| Formula | Symmetry | System | Theory | Remark | Result |
|---|---|---|---|---|---|
| m-hafnium(IV) oxide | - | silicon dopant on a hafnium site complexed with an yttrium dopant on a hafnium site, charge 0, spin 1/2, about C1 symmetry, nucleus: Si with 5 O at 1.67 to 1.84 Å, part of the defect, 2.95 Å from the atom with the most spin | HSE06 hybrid DFT | a lower, rearranged state exists; the isotropic part lacks core polarization | weakest principal silicon-29 hyperfine coupling 17.0 MHz; intermediate-magnitude principal value of the ²⁹Si hyperfine tensor 17.8 MHz; largest-magnitude principal value of the ²⁹Si hyperfine tensor 18.3 MHz |
| cluster of 2 Bi atoms on freestanding single-layer MoS2 with one S vacancy per 16 top-layer S sites | - | unreacted on the surface | GGA-PBEsol | the same calculation in r2SCAN+rVV10 missed its lab check; the flat form isn't level | ΔE(upright or heaped − flat-lying) 0.33 eV |
| the gas-phase dissociation Sc(NMe2)2(OH)⁺ → Sc(NMe2)2 + OH⁺ | - | - | ωB97M-V//ωB97X-D3(BJ) | not checked against measurements | energy change on dissociation at 0 K 11.42 eV |
| the reactant complex of the gas-phase insertion SiH2I2 + SiHCl → SiH2ISiHClI | - | singlet | ωB97X-D3(BJ) | - | scissile Si–I bond distance 2.44 Å; Mayer bond order of the Si–I bond broken in the reaction 1.02; Si–Si distance (bond formed in the reaction) 3.53 Å; Si–Si Mayer bond order (bond formed in the reaction) 0.07; Si–I separation for the bond created by the reaction 2.81 Å; Mayer bond order for the silicon–iodine bond established in the course of the reaction 0.49 |
| a single Mn adatom on Pt(100) | - | - | transition-state theory on RPBE with r²SCAN+rVV10's prefactor | the same calculation in r2SCAN+rVV10 missed its lab check on barriers | per-path rate constant for hopping in the lowest-barrier direction at 25 °C 0.042 s⁻¹; per-path rate constant for hopping in the lowest-barrier direction at 100 °C 27 s⁻¹; per-path rate constant for hopping in the lowest-barrier direction at 250 °C 43000 s⁻¹; per-path rate constant for hopping in the lowest-barrier direction at 400 °C 2.6e+06 s⁻¹ |
| gas-phase reaction Cr(PF3)5 → Cr(PF3)4 + PF3 | - | - | a collision-limit estimate on ωB97M-V//PBE0-D3(BJ) | not checked against measurements | log10 of the upper limit to the high-pressure-limit rate constant (s⁻¹) at 200 °C 1.9; log10 of the upper limit to the high-pressure-limit rate constant (s⁻¹) at 300 °C 4.9; log10 of the upper limit to the high-pressure-limit rate constant (s⁻¹) at 400 °C 7.0 |
| Q³ α-cristobalite SiO2(101) surface (4.9 SiOH nm⁻²) | - | band of the O-H stretch of hydrogen-bonded OH bonded to Si (one mode per cell) at the reacting site after the step O-HfCl3* + tBuOH → O-HfCl2(OtBu)* + HCl (earlier: HfCl4 binds at O-H and loses Cl as HCl), slab model with a cell area of 1.6 nm² | r²SCAN+rVV10 | such values missed their lab check in r2SCAN+rVV10; the product may have lower forms; rough for a hydrogen-bonded group | band position with Morse anharmonic correction 3048 cm⁻¹ |
| rhenium | P6_3/mmc | free-standing [2-1-10] NW (diameter 0.97 nm), 14-atom repeat unit | r2SCAN meta-GGA | - | mean relative bond-length change Δd/d0 on relaxing the ideal bulk-truncated structure -2.3 %; maximum transverse internuclear separation d_max in the wire 8.8 Å |
| diffusion of chlorine in bulk ruthenium | - | - | GGA-PBEsol | the same calculation in r2SCAN missed its lab check | Qd, including any defect formation 4.08 eV |
| adsorbed SiFCH3 on the Mo–Si-terminated t-MoSi2(110) surface (t = tetragonal) | - | - | RPBE//rev-vdW-DF2 | the same calculation in rev-vdW-DF2 missed its lab check | reaction energy of formation from gaseous CH4, SiH4, HF and H2 -0.94 eV |
| amorphous In-Zn oxide (In:Zn = 1:3) | - | Zn atom (bonded to 4 O; 2.49 Å from the defect) at interstitial H (charge +1; as a hydroxyl; nearest metals Zn at 2.3 Å, Zn at 2.5 Å, Zn at 2.5 Å, Zn at 2.5 Å and In at 2.6 Å) | r2SCAN meta-GGA | not checked against measurements; a learned potential made the glass; without the cell's charged background, about 0.2 eV higher per unit of positive charge; with the core hole its sign may differ | Zn 1s binding energy shift in the initial-state approximation, relative to the Zn mean in the pristine film 0.04 eV; initial-state ΔBE(Zn 1s) vs. the same atom without the defect 0.21 eV |
| amorphous indium gallium zinc oxide with an atomic ratio of In:Ga:Zn = 1:3:6 | - | Zn atom (bonded to 4 O; 2.11 Å from the defect) at an O vacancy (charge +2; the missing O was bonded to 4 Zn; nearest metals Zn at 2.1 Å, Zn at 2.6 Å, Zn at 2.8 Å, Zn at 2.9 Å and Ga at 3.5 Å) | r2SCAN meta-GGA | not checked against measurements; a learned potential made the glass; without the cell's charged background, about 0.2 eV higher per unit of positive charge; with the core hole its sign may differ | Zn 1s binding energy shift in the initial-state approximation, relative to the Zn mean in the pristine film 0.78 eV; initial-state ΔBE(Zn 1s) vs. the same atom without the defect 0.95 eV |
| loss of one F atom from adsorbed IrF6 to the Ir(211) surface, leaving IrF5* and F*, at an aluminum precoverage of 3.7 atoms per nm² | - | periodic surface cell of 1.09 square nanometres | optB88-vdW//rev-vdW-DF2 | the same calculation in rev-vdW-DF2 missed its lab check on clean surfaces' barriers; the surface itself rearranges | ETS relative to the gas-phase reactant -5.89 eV |
| short-circuited Pd(110)/Hf0.5Zr0.5O2(001)/Pd(110) capacitor with a polar Pca2_1 film | - | 8 cation planes thick, ordered alloy, fcc Pd strained to fit the film, abrupt single-domain model, polarization counted from cubic fluorite, polarized from bottom to top, with one O moved from the film's outermost layer into the electrode at the bottom interface, one per 79 Å², neutral cell, planes counted from the interface that the polarization points away from | r²SCAN+rVV10 | not checked against measurements; an electrode reconstructed; the defect may be spread over several sites | mean net Bader charge on the cations of cation layer 7 2.67 e; mean net Bader charge on the cations of cation layer 8 2.48 e |
| vanadium aluminium carbide | P6_3/mmc | Ge_i migration | optB86b-vdW on r²SCAN geometries | not checked against measurements | migration energy in the (001) plane 0.17 eV; upper limit on the migration energy for diffusion in all three dimensions 5.47 eV; formation energy of the highest transition state for Ge migration, referenced to bulk Ge 3.49 eV |
| a-In-Zn-O (cation ratio In:Zn = 1:5) | - | O atom (bonded to 2 In and 2 Zn; 3.94 Å from the defect) at interstitial H (charge +1; as a hydroxyl; nearest metals Zn at 2.3 Å, Zn at 2.4 Å, In at 2.5 Å, In at 2.7 Å and Zn at 2.9 Å) | LAK on r²SCAN geometries | such values missed their lab check; a learned potential made the glass | ¹⁷O C_Q 2.20 MHz |
| ZnSe | F-43m | in tension along [111], other stresses relaxed | r2SCAN meta-GGA | - | true stress σ at a tensile strain of 13.6% 10.3 GPa; true stress σ at a tensile strain of 15% 10.1 GPa; true stress σ at a tensile strain of 17.5% 8.68 GPa |
| Ge–Ge scission by HF in aqueous media (germanium modeled as the Ge(GeH3)(OH)F–GeH3 cluster) | - | 3 additional explicit water molecules, 1 M etchant, associative mechanism | LC-ωPBE-D3(BJ)/SMD//B3LYP-D4 | this method missed its lab check; the change with temperature is unreliable; ωB97M-V's barriers for Ge and SiGe are far above those from measured etch rates | log10(k_Eyring/s⁻¹) per bond at 80 °C with 1 mol/L etchant -12.0 |
| SiH3Cl on Si-terminated tetragonal WSi2(112) with 8.0 preadsorbed Cl atoms per nm² | - | periodic surface cell of 1.24 square nanometres | rev-vdW-DF2 | the surface itself rearranges; the layer has a lower arrangement that the search missed; may include a further rebuilding of the surface | d_Si–H of the adsorbed species 1.49 Å; d_Si–Cl of the adsorbed species 2.07 Å |
| 4H-SiC | P63mc | Ti on Si's site next to interstitial H, on the quasi-cubic site of Si, net spin 0 μB at charge +1 and 1 μB at charge 0 | DD-r²SCAN | one charge is never the lowest (negative U) | (+/0) charge transition level above the VBM 2.24 eV; (+/0) charge transition level below the CBM 1.27 eV |
| reaction Mo(N(CH3)2)4* → Mo(CH3NCH2)(N(CH3)2)3* + H* on Si-terminated Mo5Si3(110) | - | - | rev-vdW-DF2 | this method puts whole depositions too far uphill | energy of reaction with all species adsorbed separately -0.48 eV |
| exchange reaction SiH2F2(g) + AlH3(g) → SiH3F(g) + AlH2F(g) | - | - | PBE0-D3(BJ)//ωB97X-D3(BJ) | not checked against measurements | 298 K reaction enthalpy -37.7 kJ/mol |
| unsaturated Ga bond with As_2O back-bonds near the interface of Al2O3 on cation-terminated In0.5Ga0.5As(001) | - | 0.5 Å into the In0.5Ga0.5As from interface 1, the upper cation-terminated (001) face of In0.5Ga0.5As against Al2O3, total charge 0, reaction: Ga-H + H2O → Ga-OH + H2 | HISS | one path at one site in one model; the products have a lower arrangement; not checked against measurements | backward barrier 1.13 eV; total-energy change from initial to final state 0.09 eV |
| amorphous-phase InGaZnO4 | - | O atom (neighbours Ga at 1.83 Å (which has 3 O), Ga at 1.87 Å (4 O), Zn at 2.12 Å (4 O); 2.51 Å from the defect) at an O vacancy holding one H (charge 0; as H on metal; the missing O was bonded to 1 In, 1 Ga and 2 Zn; nearest metals Zn at 2.0 Å, Zn at 2.0 Å, Ga at 2.5 Å, In at 2.6 Å and Ga at 3.3 Å) | LAK on r²SCAN geometries | a learned potential made the glass; this form is never the stable one in HSE06 | s-like net spin within the atom's PAW radius 0.007 electrons; on-site p spin magnetisation within the PAW radius 0.087 electrons |